Zr6Ga2Al, (10-10) film, about 13 Å thick (on the ordered crystal's own axes)
functional: WC
density of states within about 0.2 eV of the Fermi level: 1.426 states/eV per atom

GaZnMg (11-20) (space group P-6m2, no. 187), 6.5 Å thick
functional: HSE06
work function: 4.18 eV

WNb4TiC4 (space group P-1, no. 2), scandium at the titanium position, substitution level 1/4
functional: r2SCAN
density of states within about 0.4 eV of the Fermi level: 0.367 states/eV per atom

TaInBaO5, (110) surface slab, thickness ≈ 11 Å, indices referred to the ordered cell, Ca substituted for the outermost Ba
functional: r2SCAN
ionization energy: 6.62 eV